At the r²SCAN level, B6 Hf2 Mo1 (P6/mmm, no. 191) shows an interband ε_2 at 3 eV of 13 and an interband ε_2 at 5 eV of 12.
According to r²SCAN, Ca3 Pt1 Sr1 (Cmmm, no. 65) has an interband ε_2 at 0.5 eV of 79, an interband ε_2 at 0.75 eV of 43, an interband ε_2 at 1 eV of 29, an interband ε_2 at 1.25 eV of 19, an interband ε_2 at 1.5 eV of 13 and an interband ε_2 at 2 eV of 7.1.
According to r²SCAN, Co2 H6 Hf1 Th1 (R-3m, no. 166) has an interband ε_2 at 3 eV of 11 and an interband ε_2 at 5 eV of 7.3.
At the r²SCAN level, C1 Nb6 P2 (P2₁/c, no. 14) shows an interband ε_2 at 3 eV of 18 and an interband ε_2 at 5 eV of 12.
At the r²SCAN level, C2 Dy1 W1 (Pnma, no. 62) shows an interband ε_2 at 0.5 eV of 53, an interband ε_2 at 0.75 eV of 38, an interband ε_2 at 1 eV of 22, an interband ε_2 at 1.25 eV of 13, an interband ε_2 at 1.5 eV of 12 and an interband ε_2 at 2 eV of 18.
According to r²SCAN, PbLaPaO2 (I4mm) has an interband ε_2 at 0.5 eV of 13, an interband ε_2 at 0.75 eV of 19, an interband ε_2 at 1 eV of 13, an interband ε_2 at 1.25 eV of 8.9, an interband ε_2 at 1.5 eV of 9.7 and an interband ε_2 at 2 eV of 10.
According to r²SCAN, Pt2 Sc1 Sr1 Zn1 (I-4m2, no. 119) has an interband ε_2 at 0.5 eV of 45, an interband ε_2 at 0.75 eV of 32, an interband ε_2 at 1 eV of 24, an interband ε_2 at 1.25 eV of 18, an interband ε_2 at 1.5 eV of 18 and an interband ε_2 at 2 eV of 11.
According to r²SCAN, Ag1 Ir1 Mg3 (Cmcm, no. 63) has an interband ε_2 at 0.5 eV of 96, an interband ε_2 at 0.75 eV of 58, an interband ε_2 at 1 eV of 35, an interband ε_2 at 1.25 eV of 26, an interband ε_2 at 1.5 eV of 17 and an interband ε_2 at 2 eV of 12.
At the r²SCAN level, Hf1 Mg1 Pd4 Zn2 (P4/mmm, no. 123) shows an interband ε_2 at 0.5 eV of 56, an interband ε_2 at 0.75 eV of 31, an interband ε_2 at 1 eV of 20, an interband ε_2 at 1.25 eV of 12, an interband ε_2 at 1.5 eV of 12 and an interband ε_2 at 2 eV of 12.
At the r2SCAN+rVV10 level, YTe (P63/mmc) shows an interband ε_2 at 0.5 eV of 57, an interband ε_2 at 0.75 eV of 51, an interband ε_2 at 1 eV of 35, an interband ε_2 at 1.25 eV of 21, an interband ε_2 at 1.5 eV of 14 and an interband ε_2 at 2 eV of 5.0.
At the r2SCAN+rVV10 level, Bi2 Hg1 Sr2 (Cmc2₁, no. 36) shows an interband ε_2 at 3 eV of 16 and an interband ε_2 at 5 eV of 5.0.
At the r²SCAN level, Ag5 Ga4 Sn1 (C2/m, no. 12) shows an interband ε_2 at 0.5 eV of 176, an interband ε_2 at 0.75 eV of 123, an interband ε_2 at 1 eV of 78, an interband ε_2 at 1.25 eV of 52, an interband ε_2 at 1.5 eV of 36 and an interband ε_2 at 2 eV of 17.
At the r²SCAN level, Al4 Ca1 Zr1 (F-43m, no. 216) shows an interband ε_2 at 0.5 eV of 51, an interband ε_2 at 0.75 eV of 34, an interband ε_2 at 1 eV of 23, an interband ε_2 at 1.25 eV of 16, an interband ε_2 at 1.5 eV of 19 and an interband ε_2 at 2 eV of 38.
At the r²SCAN level, Ba1 Ir1 Rh1 Si2 (I-4m2, no. 119) shows an interband ε_2 at 0.5 eV of 22, an interband ε_2 at 0.75 eV of 22, an interband ε_2 at 1 eV of 18, an interband ε_2 at 1.25 eV of 19, an interband ε_2 at 1.5 eV of 22 and an interband ε_2 at 2 eV of 12.
According to r²SCAN, Co1 Ga4 Y1 (Cmcm, no. 63) has an interband ε_2 at 0.5 eV of 48, an interband ε_2 at 0.75 eV of 54, an interband ε_2 at 1 eV of 40, an interband ε_2 at 1.25 eV of 34, an interband ε_2 at 1.5 eV of 27 and an interband ε_2 at 2 eV of 24.
According to r²SCAN, Ge3 Rh2 Sc3 (Cmcm, no. 63) has an interband ε_2 at 3 eV of 13 and an interband ε_2 at 5 eV of 9.1.